Simulation summary

Q: What does r2SCAN give for RhVZr2 (P4/mmm, no. 123)?
A: The magnitude of CQ(V) is 3.61 MHz, the V NQR frequency ν_NQR (highest line) is 0.774 MHz, the EFG tensor eigenvalue Vzz for Rh is -8.34 ×10²¹ V/m² and the (Vxx − Vyy)/Vzz at the Rh site is 0.00.

Task: estimate the r2SCAN result for CdGd2In2LaMg3 (Amm2, no. 38).
Answer: magnitude of CQ(In) 158 MHz and In NQR frequency ν_NQR (highest line) 26.1 MHz

Task: estimate the r2SCAN+rVV10 result for BeI3Rb (C2/m, no. 12).
Answer: magnitude of CQ(Be) 0.201 MHz and Be NQR frequency ν_NQR (highest line) 0.108 MHz

Task: estimate the r2SCAN result for Al3NiPdRhZr3 (P-6, no. 174).
Answer: magnitude of CQ(Pd) 260 MHz, Pd NQR frequency ν_NQR (highest line) 77.9 MHz, EFG tensor eigenvalue Vzz for Al 0.94 ×10²¹ V/m², (Vxx − Vyy)/Vzz at the Al site 0.65, magnitude of CQ(Al) 3.32 MHz and Al NQR frequency ν_NQR (highest line) 0.931 MHz